Relaxed structures from a DFT study of these cases:
- an O vacancy with added H near the interface of Al2O3 on As-terminated In0.5Ga0.5As(001)
- an O vacancy near the interface of Al2O3 on As-terminated In0.5Ga0.5As(001)

They can include metastable forms and reference structures, such as a clean host or a free molecule. Learned potentials proposed many of the starting structures, and made any amorphous part.

A periodic cell (Al58As56Ga24H5In24O80, net moment 1 μB), relaxed in r2SCAN:
247
Lattice="11.849 0 0 0 11.7451 0 -0.5169 -0.4714 31.2563" pbc="T T T"
As 0.897 0.617 0.241
As 4.109 4.852 0.182
As 0.605 6.427 0.282
As 8.063 7.736 0.299
As 8.27 1.881 0.37
As 10.633 4.661 0.479
H 5.316 5.726 0.467
As 3.414 9.241 0.581
As 9.645 9.616 0.667
In 5.744 2.795 1.348
In 5.72 8.7 1.621
Ga 2.645 11.365 1.624
In -0.011 2.598 1.658
Ga 2.568 5.767 1.803
Ga 8.897 5.847 1.837
In 11.73 8.454 1.824
Ga 8.661 11.656 1.8
As 4.142 1.269 2.916
As 7.315 4.254 3.006
As 10.148 1.289 3.241
As 1.441 4.121 3.248
As 4.149 7.147 3.21
As 7.273 10.132 3.212
As 1.375 10.021 3.297
As 10.122 7.177 3.453
Ga 2.883 2.686 4.597
Ga 8.682 2.785 4.565
In 5.73 5.624 4.624
In 5.652 11.647 4.599
Ga 2.811 8.598 4.703
Ga 8.654 8.665 4.735
In 11.654 11.522 4.746
In 11.716 5.584 4.767
As 1.48 1.267 6.115
As 7.319 1.315 6.07
As 4.175 4.153 6.134
As 7.281 7.15 6.125
As 4.142 10.131 6.133
As 10.014 4.183 6.153
As 1.443 7.132 6.168
As 10.034 10.09 6.202
In 5.768 2.733 7.632
In 11.688 2.727 7.567
Ga 2.8 5.65 7.581
Ga 8.677 5.714 7.591
In 11.669 8.6 7.631
In 5.73 8.652 7.608
Ga 2.796 11.565 7.626
Ga 8.671 11.602 7.58
As 10.066 1.288 9.044
As 4.134 7.141 9.046
As 4.161 1.277 9.113
As 1.412 4.224 9.055
As 7.331 4.257 9.087
As 10.038 7.159 9.095
As 1.42 10.098 9.084
As 7.332 10.136 9.072
Ga 2.785 2.777 10.525
Ga 8.731 2.787 10.497
In 11.636 5.666 10.537
Ga 2.777 8.589 10.523
Ga 8.696 8.68 10.548
In 11.663 11.581 10.531
In 5.706 5.71 10.56
In 5.769 11.575 10.6
As 1.388 1.356 11.982
As 7.376 1.385 12.009
As 10.079 4.176 12.039
As 1.371 7.146 11.995
As 7.302 7.205 11.999
As 4.179 10.024 11.986
As 10.082 10.144 12.033
As 4.126 4.223 12.051
Ga 2.796 -0.174 13.295
Ga 8.665 5.694 13.382
Ga 8.773 -0.032 13.464
In 5.8 2.825 13.542
Ga 2.681 5.656 13.476
In -0.175 8.644 13.494
In -0.155 2.77 13.593
In 5.753 8.622 13.589
As 4.137 1.239 14.786
As 1.431 10.245 14.822
As 4.008 7.102 14.938
As 9.974 7.13 14.851
As 7.421 10.266 14.872
As 7.326 4.411 15.042
As 10.136 1.327 15.14
As 1.397 4.233 15.136
Ga 8.793 8.776 16.289
Ga 2.856 8.854 16.272
In 5.637 -0.208 16.35
Ga 2.784 2.511 16.415
Ga 8.711 2.926 16.442
In 11.535 5.785 16.458
In -0.085 -0.236 16.623
In 5.538 5.716 16.571
As 0.755 7.97 17.496
As 6.589 7.986 17.487
H 8.428 0.333 17.734
As 2.113 0.595 17.818
As 7.325 1.375 17.75
As 4.569 3.508 17.765
As 10.639 9.455 17.916
As 4.673 9.611 17.862
As 10 4.535 18.236
H 1.065 7.662 18.949
Al 3.025 4.029 19.421
O 9.639 -0.191 19.721
O 1.434 4.756 19.745
O 6.911 5.938 19.785
Al -0.144 3.846 19.868
Al 8.662 5.762 19.946
Al 6.955 7.9 19.868
O 0.015 2.051 20.004
Al 1.588 1.14 20.104
Al 7.484 1.796 20.166
O 6.964 9.676 20.152
O 4.543 0.43 20.315
O 8.793 7.542 20.38
Al 10.423 1.104 20.485
O 9.151 2.382 20.517
O 3.852 5.245 20.526
Al 8.357 10.726 20.491
Al 5.653 10.893 20.592
Al 4.531 2.054 20.725
O 2.763 2.589 20.667
O 6.141 2.864 20.7
Al 5.518 5.789 20.839
O 7.154 0.224 20.934
Al 2.173 5.928 21.024
O 5.511 7.561 21.055
O 1.169 -0.007 21.34
O 2.677 7.637 21.324
O 11.176 4.027 21.575
O 8.736 5.027 21.586
O 0.438 6.48 21.631
Al 9.854 8.311 21.637
O -0.298 8.985 21.807
Al 4.211 8.377 21.94
O 9.128 9.931 21.874
Al 9.347 3.402 21.976
O 4.766 10.097 21.995
O 10.537 0.742 22.258
Al 1.137 7.987 22.271
O 6.244 5.186 22.386
Al 0.591 10.52 22.391
O 4.449 2.719 22.488
Al 6.209 3.384 22.461
O 2.07 4.881 22.5
O 7.821 2.621 22.673
Al 2.754 3.285 22.687
Al 0.263 5.071 22.68
Al 7.92 5.963 22.905
O 9.323 7.219 22.971
O 1.89 9.501 23.021
Al 9.703 10.912 23.234
Al 11.456 1.892 23.271
O 1.246 2.587 23.259
O 10.144 3.044 23.563
Al 4.813 11.042 23.563
O 4.114 7.773 23.651
O 5.916 0.798 23.751
H 1.446 7.349 23.814
O 11.366 10.755 23.867
O 8.475 0.118 24.047
O 3.546 0.552 24.114
Al 7.48 1.581 24.086
O 7.099 7.165 24.147
O 6.137 3.189 24.324
Al 4.662 1.974 24.441
O 8.302 4.922 24.378
O -0.345 5.177 24.405
Al 2.608 8.644 24.447
O 6.117 10.067 24.38
O 9.022 9.53 24.505
O 3.232 3.332 24.611
Al 8.809 7.806 24.576
Al 5.417 7.225 24.714
Al 9.928 4.263 24.823
O 3.747 9.998 24.845
O 0.084 1.416 24.905
Al 7.691 10.539 24.971
Al 1.577 2.411 25.161
Al 6.71 4.626 25.166
O 5.154 5.527 25.244
Al -0.154 -0.199 25.421
Al 3.005 -0.265 25.668
Al 3.647 4.661 25.784
O 2.381 5.856 25.806
O 7.881 1.68 25.93
Al 0.682 5.342 25.883
O 9.52 7.126 25.966
Al 5.303 9.864 25.993
O 1.33 10.805 25.96
O 1.955 8.397 26.077
O 2.47 1.345 26.261
O 4.979 1.945 26.261
O 9.977 3.429 26.286
O 5.278 8.095 26.263
O 0.958 3.638 26.351
O 10.398 0.239 26.587
O 7.092 10.238 26.603
Al 9.516 1.856 26.782
O 6.822 4.091 26.812
Al 6.548 2.32 26.899
O 4.381 11.105 26.887
O 0.372 6.433 27.263
Al 2.155 7.076 27.281
O 11.037 9.315 27.305
Al 1.04 9.572 27.284
O 3.567 3.849 27.371
Al 10.01 7.861 27.444
Al 3.523 2.05 27.503
Al 5.167 7.571 27.991
Al 10.638 10.941 28.041
O 3.749 6.502 28.093
Al 0.982 3.468 28.181
O 8.445 8.439 28.307
Al 7.672 10.03 28.262
Al 6.715 4.82 28.413
O 6.57 6.577 28.399
O 0.498 11.083 28.412
O 1.856 8.493 28.487
O 1.842 2.006 28.638
O 6.854 2.045 28.592
O 9.351 2.004 28.573
O 11.238 4.075 28.719
O 4.722 9.104 28.739
O 9.021 11.119 28.705
Al 4.744 11.245 28.651
O 1.712 4.962 28.827
O 10.179 6.748 28.829
O 4.434 1.338 28.865
Al 3.536 4.87 28.941
Al -0.077 5.808 28.987
O 6.522 11.15 29.033
O 8.332 4.869 29.066
O 5.329 4.117 29.202
Al 8.346 6.795 29.233
Al 7.98 0.794 29.319
Al 9.626 3.64 29.331
O 3.03 11.009 29.253
Al 1.589 0.373 29.418
Al 3.093 9.238 29.549
Al 5.529 2.398 29.805
H 9.492 9.401 30.483

A periodic cell (Al58As56Ga24H5In24O80, charge +3), relaxed in r2SCAN:
247
Lattice="11.849 0 0 0 11.7451 0 -0.5169 -0.4714 31.2563" pbc="T T T"
As 0.836 0.632 0.184
As 4.157 4.685 0.192
As 7.908 2.072 0.275
As 0.617 6.446 0.295
As 8.012 7.791 0.254
As 10.628 4.7 0.49
H 5.283 5.672 0.45
As 3.318 9.185 0.537
As 9.568 9.693 0.642
In 5.616 8.702 1.632
Ga 2.538 11.311 1.589
In 11.819 2.607 1.652
In 5.617 2.885 1.741
Ga 8.477 -0.026 1.782
Ga 2.561 5.676 1.813
Ga 8.864 5.908 1.807
In 11.656 8.481 1.831
As 4.004 1.198 2.981
As 10.034 1.326 3.148
As 7.324 4.362 3.106
As 4.087 7.115 3.197
As 7.181 10.133 3.196
As 1.387 4.1 3.271
As 1.304 10.025 3.302
As 10.067 7.197 3.455
Ga 8.643 2.797 4.604
Ga 2.79 2.664 4.664
In 5.659 5.668 4.706
Ga 2.742 8.578 4.702
Ga 8.596 8.68 4.747
In 11.542 11.545 4.698
In 5.585 11.622 4.652
In 11.659 5.591 4.777
As 1.37 1.247 6.126
As 7.265 1.318 6.073
As 4.069 10.099 6.147
As 4.114 4.138 6.156
As 9.977 4.185 6.172
As 1.387 7.127 6.176
As 7.232 7.183 6.16
As 9.975 10.106 6.197
In 11.631 2.73 7.616
Ga 2.743 5.645 7.605
Ga 8.625 5.712 7.612
In 11.613 8.607 7.637
Ga 2.716 11.544 7.634
Ga 8.615 11.606 7.598
In 5.718 2.726 7.658
In 5.669 8.661 7.659
As 4.1 1.259 9.109
As 10.007 1.281 9.067
As 1.365 4.223 9.083
As 7.283 4.251 9.101
As 4.08 7.128 9.069
As 9.992 7.158 9.101
As 1.362 10.084 9.104
As 7.285 10.145 9.096
Ga 2.744 2.765 10.541
Ga 8.68 2.782 10.523
Ga 2.724 8.576 10.548
In 11.613 11.575 10.549
In 5.66 5.7 10.58
In 11.589 5.671 10.561
Ga 8.65 8.675 10.563
In 5.709 11.574 10.622
As 1.353 1.339 11.995
As 7.32 1.38 12.032
As 1.327 7.138 12.03
As 7.258 7.197 12.012
As 4.131 10.011 12.009
As 10.044 10.128 12.049
As 4.086 4.213 12.072
As 10.04 4.167 12.057
Ga 2.751 -0.191 13.32
Ga 8.628 5.692 13.388
Ga 8.732 -0.045 13.464
Ga 2.647 5.645 13.504
In -0.213 8.642 13.528
In -0.175 2.765 13.598
In 5.749 2.817 13.571
In 5.707 8.604 13.607
As 4.087 1.221 14.821
As 9.939 7.113 14.873
As 1.399 10.236 14.874
As 7.389 10.243 14.877
As 3.967 7.092 14.989
As 10.122 1.302 15.13
As 7.296 4.406 15.056
As 1.385 4.202 15.168
In 5.62 -0.223 16.344
Ga 2.814 8.844 16.335
Ga 8.762 8.763 16.297
Ga 8.702 2.901 16.396
In 11.523 5.764 16.449
Ga 2.741 2.46 16.473
In 5.516 5.692 16.593
In -0.13 -0.249 16.658
As 0.704 7.953 17.539
As 6.546 7.984 17.491
H 8.425 0.314 17.707
As 7.329 1.362 17.719
As 4.564 3.438 17.81
As 2.062 0.556 17.914
As 10.588 9.437 17.943
As 4.663 9.636 17.921
As 10.046 4.477 18.244
H 0.986 7.604 18.998
Al 3.032 4.03 19.433
O 9.614 -0.206 19.722
O 1.467 4.772 19.841
O 6.954 5.914 19.761
Al 6.972 7.889 19.838
Al -0.105 3.827 19.896
Al 8.706 5.747 19.899
Al 7.506 1.796 20.11
Al 1.663 1.101 20.236
O 0.068 2.016 20.157
O 6.952 9.657 20.161
O 8.802 7.535 20.341
O 4.475 0.457 20.369
Al 10.424 1.078 20.463
O 9.179 2.361 20.523
O 3.917 5.239 20.518
Al 8.31 10.736 20.481
Al 5.587 10.88 20.475
Al 4.572 2.104 20.673
O 6.197 2.891 20.687
O 2.772 2.617 20.775
Al 5.583 5.759 20.822
O 7.1 0.234 20.872
Al 2.29 5.911 21.079
O 5.568 7.526 21.079
O 2.721 7.683 21.186
O 1.318 0.015 21.593
O 11.204 4.074 21.584
O 8.788 5.04 21.562
Al 9.818 8.36 21.555
O -0.319 9.065 21.59
Al 9.402 3.418 21.944
O 0.562 6.452 21.863
Al 1.107 8.069 21.854
Al 4.262 8.371 21.887
O 9.088 9.947 21.886
O 4.74 10.095 21.965
O 10.598 0.651 22.234
Al 6.264 3.389 22.443
O 6.306 5.193 22.4
O 4.527 2.736 22.5
Al 0.556 10.496 22.469
O 2.293 4.966 22.584
O 7.879 2.665 22.676
Al 2.832 3.305 22.668
Al 0.442 4.883 22.768
Al 7.976 5.948 22.865
O 9.309 7.283 22.941
O 1.683 9.191 23.115
Al -0.297 1.869 23.155
O 1.147 2.942 23.249
Al 9.709 10.954 23.2
O 10.205 2.965 23.531
Al 4.86 11.085 23.503
O 4.074 7.773 23.625
O 5.973 0.808 23.761
O 11.326 10.658 23.904
O 8.507 0.155 24.024
O 3.577 0.592 24.091
Al 7.534 1.625 24.07
O 7.102 7.141 24.197
O 6.201 3.201 24.33
O 6.132 10.07 24.344
Al 4.714 1.99 24.415
O 8.392 4.956 24.376
O -0.333 5.192 24.471
Al 8.719 7.899 24.477
Al 2.713 8.724 24.479
O 8.995 9.574 24.548
O 3.255 3.294 24.612
O 0.319 1.294 24.704
Al 5.39 7.222 24.699
Al 9.976 4.168 24.775
O 3.78 10.06 24.799
Al 7.678 10.619 24.947
Al 6.751 4.676 25.119
Al 1.643 2.41 25.178
O 5.157 5.526 25.208
Al -0.094 -0.22 25.392
H 10.465 6.793 25.508
Al 3.057 -0.219 25.66
Al 3.686 4.635 25.774
O 2.385 5.799 25.795
O 7.953 1.711 25.899
Al 0.713 5.244 25.946
O 9.693 7.251 25.877
O 1.401 10.773 25.907
O 1.927 8.313 25.975
Al 5.34 9.888 25.975
O 5.01 1.945 26.238
O 5.251 8.115 26.233
O 2.503 1.341 26.301
O 10.046 3.437 26.284
O 0.977 3.56 26.397
O 10.521 0.327 26.576
O 7.097 10.275 26.577
Al 9.554 1.885 26.807
Al 6.589 2.363 26.81
O 6.86 4.138 26.764
O 4.403 11.101 26.884
O 0.367 6.421 27.248
Al 2.183 7.05 27.249
O 11.089 9.376 27.29
Al 1.096 9.597 27.255
O 3.622 3.84 27.366
Al 3.581 2.043 27.526
Al 10.088 7.957 27.538
Al 5.187 7.578 27.976
Al 10.72 11.028 28.049
O 3.784 6.484 28.075
Al 1.018 3.441 28.238
O 8.483 8.45 28.205
Al 7.717 10.059 28.222
O 6.611 6.594 28.345
Al 6.759 4.833 28.379
O 1.936 8.506 28.4
O 0.595 11.1 28.373
O 6.917 2.05 28.473
O 9.401 2.017 28.603
O 1.922 2.011 28.683
O 11.275 4.075 28.74
O 4.768 9.108 28.735
Al 4.794 11.245 28.655
O 9.068 11.157 28.654
O 1.755 4.97 28.811
O 10.21 6.771 28.824
O 4.508 1.342 28.887
Al 3.587 4.84 28.929
O 8.376 4.893 29.031
Al -0.039 5.801 29.018
O 6.577 11.155 29.019
O 5.401 4.112 29.202
Al 8.359 6.802 29.233
Al 7.989 0.819 29.284
O 3.093 11.015 29.277
Al 1.653 0.374 29.441
Al 9.655 3.658 29.366
Al 3.134 9.238 29.539
Al 5.668 2.385 29.758
H 9.461 9.448 30.461

A periodic cell (Al58As56Ga24H5In24O80, charge +3), relaxed in r2SCAN:
247
Lattice="11.849 0 0 0 11.7451 0 -0.5169 -0.4714 31.2563" pbc="T T T"
As 4.194 4.709 0.236
As 0.848 0.643 0.253
As 7.919 2.085 0.276
As 0.648 6.459 0.316
As 8.033 7.788 0.299
H 5.322 5.705 0.442
As 10.653 4.723 0.51
As 3.377 9.235 0.627
As 9.599 9.695 0.652
In 5.692 8.723 1.646
Ga 2.592 11.37 1.625
In 0.015 2.655 1.669
In 5.67 2.921 1.745
Ga 8.527 -0.003 1.778
Ga 2.599 5.723 1.829
Ga 8.909 5.933 1.84
In 11.709 8.517 1.826
As 4.064 1.249 2.995
As 10.073 1.367 3.144
As 7.372 4.394 3.119
As 4.143 7.153 3.205
As 7.237 10.176 3.206
As 1.438 4.143 3.283
As 1.349 10.062 3.31
As 10.126 7.241 3.461
In 5.65 -0.07 4.648
Ga 8.698 2.84 4.598
Ga 2.854 2.717 4.657
In 5.718 5.715 4.703
Ga 2.802 8.627 4.693
Ga 8.662 8.734 4.735
In 11.594 11.597 4.681
In 11.721 5.645 4.774
As 1.432 1.298 6.099
As 7.327 1.371 6.07
As 4.174 4.193 6.147
As 7.296 7.238 6.139
As 4.129 10.157 6.132
As 10.036 4.237 6.156
As 1.452 7.182 6.167
As 10.037 10.162 6.182
Ga 8.689 -0.078 7.574
In 5.788 2.794 7.637
In 11.71 2.793 7.575
Ga 2.815 5.709 7.582
Ga 8.693 5.778 7.579
In 5.744 8.729 7.623
In 11.685 8.677 7.607
Ga 2.784 11.613 7.604
As 10.093 1.349 9.026
As 1.439 4.284 9.045
As 4.156 7.203 9.03
As 4.164 1.334 9.078
As 7.354 4.326 9.068
As 10.06 7.229 9.061
As 1.432 10.161 9.069
As 7.359 10.208 9.062
In -0.152 -0.087 10.515
Ga 2.821 2.848 10.506
Ga 8.774 2.861 10.456
In 11.665 5.742 10.496
In 5.74 5.788 10.536
Ga 2.809 8.667 10.489
Ga 8.727 8.745 10.52
In 5.791 -0.088 10.561
As 7.423 1.456 11.947
As 1.407 7.222 11.94
As 4.22 10.101 11.945
As 1.435 1.423 11.962
As 4.165 4.309 12.027
As 10.113 4.258 11.996
As 7.341 7.276 11.976
As 10.119 10.208 12.001
Ga 2.868 -0.089 13.262
Ga 8.712 5.768 13.345
Ga 8.805 0.038 13.4
Ga 2.727 5.775 13.424
In -0.127 8.708 13.438
In -0.108 2.867 13.526
In 5.89 2.925 13.462
In 5.799 8.716 13.539
As 4.248 1.348 14.705
As 10.018 7.216 14.815
As 1.508 10.281 14.758
As 7.464 10.348 14.841
As 4.058 7.223 14.912
As 7.38 4.497 15.013
As 10.174 1.408 15.05
As 1.437 4.36 15.052
Ga 8.835 8.856 16.237
In 5.691 -0.115 16.306
Ga 2.884 2.702 16.251
Ga 2.916 8.948 16.283
Ga 8.773 2.988 16.361
In -0.263 5.883 16.402
In -0.02 -0.143 16.456
In 5.585 5.824 16.506
As 2.206 0.745 17.506
As 0.804 8.062 17.492
As 6.661 8.068 17.485
As 7.419 1.439 17.726
As 4.61 3.671 17.706
H 8.531 0.388 17.806
As 10.711 9.568 17.815
As 4.795 9.72 17.903
As 10.046 4.603 18.189
H 1.068 7.739 18.96
Al 3.049 4.109 19.381
Al 1.631 1.201 19.722
O 0.074 2.198 19.808
Al -0.1 3.996 19.829
O 1.475 4.893 19.8
O 6.908 5.906 19.752
Al 6.973 7.868 19.85
Al 8.656 5.703 19.878
Al 7.431 1.825 20.118
O 9.976 11.398 20.053
O 8.791 7.474 20.347
O 7.052 9.622 20.261
O 4.578 0.414 20.38
Al 10.51 1.32 20.363
O 2.781 2.577 20.426
O 1.126 -0.27 20.533
O 9.136 2.364 20.511
Al 5.649 10.825 20.484
O 3.863 5.284 20.58
Al 8.408 10.702 20.617
Al 4.472 2.041 20.733
O 6.1 2.847 20.719
O 7.224 0.219 20.836
Al 5.551 5.74 20.832
Al 11.475 10.821 20.97
Al 2.235 5.976 21.093
O 5.557 7.513 21.098
O 2.673 7.771 21.318
O 11.43 9.059 21.379
O 8.738 4.986 21.542
O 11.201 4.081 21.554
Al 9.774 8.186 21.61
O 0.456 6.576 21.794
Al 1.035 8.208 21.886
O 11.006 0.688 22.02
Al 9.363 3.387 21.977
Al 4.281 8.35 21.959
O 9.148 9.83 21.998
O 4.77 10.064 22.002
O 6.26 5.126 22.383
O 4.386 2.726 22.482
Al 6.198 3.318 22.481
O 2.103 4.966 22.58
O 7.841 2.571 22.674
Al 0.279 5.065 22.717
Al 2.797 3.399 22.893
Al 7.915 5.864 22.875
O 9.267 7.176 23.005
Al -0.27 1.804 23.244
O 1.271 2.665 23.309
O 10.204 2.903 23.508
O 1.371 8.879 23.487
Al 4.823 11.046 23.548
Al 9.625 10.429 23.583
O 5.952 0.782 23.713
O 4.053 7.705 23.679
H 0.613 9.486 23.817
Al 7.566 1.459 24.04
O 8.49 -0.071 24.064
O 3.577 0.532 24.147
O 11.253 10.458 24.095
O 6.113 3.184 24.322
O 8.357 4.827 24.328
O 7.055 6.959 24.254
O -0.344 5.114 24.425
O 6.045 10.045 24.439
Al 4.692 1.941 24.474
Al 2.702 8.557 24.65
O 3.25 3.306 24.687
Al 8.744 7.575 24.693
O 8.811 9.308 24.706
O 0.182 1.256 24.844
Al 9.959 4.131 24.792
Al 5.363 7.138 24.765
O 3.683 9.982 24.819
Al 6.715 4.638 25.129
Al 7.587 10.484 25.091
Al 1.572 2.354 25.222
O 5.104 5.466 25.287
Al -0.151 -0.306 25.472
Al 2.984 -0.291 25.698
O 2.33 5.79 25.83
O 7.934 1.624 25.859
Al 3.627 4.622 25.875
Al 0.631 5.262 25.955
O 9.564 6.965 26.04
O 1.349 10.714 26.019
Al 5.242 9.822 26.056
O 1.971 8.275 26.184
O 2.475 1.302 26.306
O 4.992 1.885 26.269
O 10.034 3.336 26.267
O 5.187 8.048 26.274
O 0.946 3.564 26.407
O 10.434 0.212 26.643
O 6.99 10.191 26.698
Al 9.536 1.802 26.829
Al 6.586 2.301 26.791
O 6.865 4.074 26.767
O 4.325 11.057 26.924
O 0.34 6.366 27.328
O 11.035 9.261 27.343
O 3.58 3.775 27.427
Al 2.125 6.96 27.411
Al 1.039 9.511 27.374
Al 10.029 7.79 27.493
Al 3.542 1.979 27.558
Al 5.148 7.515 28.026
O 3.762 6.41 28.139
Al 10.637 10.89 28.093
Al 0.996 3.417 28.247
O 8.447 8.389 28.305
Al 7.648 9.965 28.339
O 6.887 1.937 28.444
Al 6.744 4.782 28.385
O 6.569 6.535 28.388
O 0.499 11.014 28.466
O 9.365 1.973 28.623
O 1.839 8.413 28.572
O 1.868 1.955 28.681
O 8.999 11.088 28.719
Al 4.739 11.19 28.703
O 11.25 4.028 28.767
O 4.702 9.052 28.755
O 4.464 1.287 28.926
O 1.744 4.928 28.858
O 10.176 6.715 28.905
Al 3.573 4.77 28.993
O 8.341 4.834 29.072
Al -0.097 5.765 29.064
O 6.509 11.084 29.116
O 5.398 4.032 29.207
Al 7.964 0.762 29.307
Al 8.342 6.759 29.269
O 3.023 10.963 29.29
Al 9.631 3.613 29.391
Al 1.585 0.327 29.464
Al 3.083 9.193 29.604
Al 5.671 2.314 29.744
H 9.489 9.414 30.468

A periodic cell (Al58As56Ga24H5In24O80, charge +3), relaxed in r2SCAN:
247
Lattice="11.849 0 0 0 11.7451 0 -0.5169 -0.4714 31.2563" pbc="T T T"
As 0.936 0.741 0.257
As 7.9 2.098 0.295
As 4.157 4.598 0.251
As 0.639 6.475 0.256
As 8.015 7.78 0.313
As 3.361 9.22 0.433
As 10.671 4.719 0.485
H 5.266 5.618 0.454
As 9.575 9.692 0.659
In 5.643 8.714 1.599
Ga 2.61 11.334 1.586
In 0.007 2.673 1.714
Ga 8.494 -0.01 1.785
In 5.666 2.877 1.798
Ga 2.577 5.697 1.811
Ga 8.902 5.907 1.83
In 11.679 8.493 1.828
As 4.051 1.205 3.018
As 10.057 1.35 3.149
As 7.363 4.382 3.135
As 4.113 7.151 3.171
As 7.19 10.156 3.194
As 1.421 4.16 3.313
As 1.353 10.04 3.275
As 10.105 7.214 3.464
Ga 8.683 2.819 4.623
Ga 2.835 2.696 4.676
In 5.693 5.716 4.701
Ga 2.778 8.607 4.699
Ga 8.629 8.713 4.736
In 5.633 11.645 4.685
In 11.593 11.571 4.678
In 11.693 5.638 4.818
As 1.408 1.275 6.12
As 7.311 1.347 6.093
As 4.16 4.179 6.155
As 10.015 4.21 6.187
As 1.434 7.171 6.192
As 7.271 7.219 6.157
As 4.105 10.12 6.154
As 10.02 10.138 6.18
Ga 8.671 -0.112 7.601
In 11.679 2.758 7.621
Ga 2.79 5.681 7.612
Ga 8.662 5.747 7.614
In 11.653 8.653 7.641
Ga 2.757 11.578 7.633
In 5.763 2.768 7.664
In 5.714 8.693 7.665
As 4.141 1.297 9.104
As 10.059 1.31 9.07
As 1.412 4.256 9.081
As 7.326 4.291 9.106
As 4.129 7.162 9.073
As 10.033 7.194 9.095
As 1.405 10.125 9.106
As 7.335 10.177 9.094
Ga 2.792 2.804 10.544
Ga 8.731 2.818 10.515
Ga 2.772 8.618 10.544
In 5.759 -0.131 10.612
In 11.664 -0.131 10.563
In 5.708 5.74 10.59
In 11.633 5.707 10.553
Ga 8.696 8.709 10.566
As 1.406 1.379 12.002
As 7.373 1.417 12.017
As 10.088 4.205 12.049
As 1.372 7.178 12.014
As 7.309 7.234 12.019
As 4.183 10.051 11.998
As 4.132 4.253 12.073
As 10.091 10.162 12.05
Ga 2.816 -0.148 13.321
Ga 8.679 5.723 13.392
Ga 8.779 -0.004 13.458
Ga 2.689 5.697 13.495
In -0.162 8.674 13.522
In -0.13 2.808 13.596
In 5.813 2.858 13.556
In 5.756 8.652 13.604
As 4.16 1.269 14.809
As 9.991 7.148 14.871
As 1.453 10.271 14.857
As 7.436 10.29 14.874
As 4.015 7.142 14.978
As 10.16 1.346 15.119
As 7.347 4.437 15.056
As 1.427 4.261 15.151
Ga 8.817 8.81 16.283
Ga 2.858 8.885 16.331
In 5.69 -0.159 16.355
Ga 2.807 2.541 16.431
Ga 8.751 2.938 16.413
In 11.561 5.799 16.462
In -0.081 -0.202 16.626
In 5.556 5.732 16.576
As 0.744 8.004 17.532
As 6.611 8.006 17.473
H 8.5 0.348 17.751
As 2.12 0.633 17.824
As 7.401 1.397 17.761
As 4.609 3.512 17.8
As 10.633 9.493 17.922
As 4.741 9.67 17.91
As 10.073 4.484 18.235
H 1.024 7.676 19
Al 3.057 4.043 19.436
O 6.959 5.877 19.738
O 9.678 -0.259 19.82
O 1.483 4.793 19.807
Al 7.004 7.862 19.824
Al -0.077 3.828 19.884
Al 8.708 5.713 19.894
Al 1.695 1.107 20.139
O 0.104 2.033 20.114
O 7.005 9.631 20.135
Al 7.55 1.775 20.171
O 8.816 7.497 20.341
O 4.496 0.431 20.369
Al 5.613 10.846 20.371
Al 10.52 1.035 20.511
Al 8.341 10.709 20.542
O 9.247 2.295 20.592
O 3.906 5.227 20.588
Al 4.574 2.07 20.702
O 2.801 2.627 20.716
O 6.198 2.842 20.724
Al 5.599 5.723 20.821
O 7.113 0.2 20.869
Al 2.266 5.942 21.061
O 5.604 7.496 21.053
O 2.755 7.713 21.12
O 1.372 -0.117 21.333
O 11.447 9.132 21.541
O 11.22 4.128 21.565
O 8.784 5.011 21.555
Al 9.797 8.308 21.585
O 0.558 6.62 21.709
Al 1.128 8.259 21.66
Al 4.3 8.359 21.834
O 4.817 10.068 21.912
Al 9.424 3.41 21.969
O 9.028 9.872 21.963
O 10.86 0.532 22.255
O 6.304 5.135 22.388
Al 0.362 10.673 22.353
O 4.479 2.685 22.525
Al 6.258 3.335 22.479
O 2.102 4.931 22.56
O 7.9 2.625 22.684
Al 2.786 3.305 22.654
Al 0.288 5.156 22.668
Al 7.967 5.918 22.868
O 1.685 9.362 22.947
O 9.318 7.239 22.974
Al -0.289 1.827 23.266
O 1.31 2.577 23.27
Al 9.564 10.642 23.442
Al 4.961 11.135 23.357
O 10.244 2.968 23.53
O 4.06 7.736 23.553
O 5.978 0.832 23.659
O 11.252 10.558 23.995
O 8.403 0.027 24.075
Al 7.549 1.585 24.074
O 3.644 0.312 24.167
O 7.072 7.058 24.162
O 6.207 3.154 24.345
Al 2.542 8.536 24.269
Al 4.667 1.928 24.422
O 8.405 4.907 24.36
O -0.327 5.226 24.368
O 5.869 10.061 24.447
O 3.27 3.31 24.63
Al 8.741 7.717 24.608
H 0.301 7.949 24.569
O 8.794 9.45 24.61
Al 5.364 7.165 24.677
Al 10.035 4.21 24.803
O 1.122 7.501 24.815
O 0.173 1.302 24.886
Al 7.478 10.521 25.023
Al 6.76 4.656 25.105
Al 1.591 2.449 25.163
O 5.148 5.467 25.175
O 3.402 9.617 25.296
Al -0.192 -0.271 25.474
Al 2.949 -0.389 25.719
Al 0.801 5.731 25.735
Al 3.682 4.634 25.818
O 7.936 1.687 25.895
O 9.582 7.192 25.99
O 2.586 5.999 26.061
Al 5.112 9.752 26.097
O 1.232 10.637 26.101
O 2.459 1.294 26.22
O 4.985 1.912 26.224
O 1.074 3.833 26.242
O 10.073 3.384 26.273
O 5.309 7.968 26.254
O 10.391 0.25 26.634
O 6.938 10.225 26.652
Al 9.525 1.865 26.807
Al 6.563 2.35 26.776
O 6.856 4.117 26.761
O 4.362 11.173 26.879
O 0.397 6.473 27.346
O 3.684 3.823 27.406
Al 3.539 2.024 27.46
Al 9.881 7.966 27.495
O 10.966 9.382 27.514
Al 0.896 9.736 27.608
Al 2.217 6.654 27.772
Al 5.269 7.514 27.994
Al 1.051 3.614 28.064
O 2.03 8.489 28.169
Al 10.546 11.056 28.155
O 8.338 8.487 28.338
Al 7.549 10.06 28.301
O 6.872 2.031 28.448
Al 6.821 4.759 28.394
O 3.924 6.453 28.407
O 6.661 6.515 28.385
Al 4.733 -0.406 28.619
O 9.39 2 28.616
O 1.845 2.1 28.566
O 4.812 9.12 28.599
O 0.415 11.193 28.564
O 11.307 4.126 28.712
O 8.914 11.159 28.741
O 1.893 5.079 28.755
O 10.086 6.823 28.84
O 4.42 1.387 28.902
Al 3.731 4.739 29.041
Al -0.254 5.884 28.989
O 8.407 4.835 29.082
O 6.458 11.211 29.093
O 2.992 11.019 29.152
Al 7.924 0.84 29.311
O 5.469 4.08 29.272
Al 8.294 6.802 29.277
Al 9.702 3.628 29.365
Al 3.202 9.243 29.422
Al 1.62 0.505 29.452
Al 5.656 2.35 29.773
H 9.456 9.415 30.472
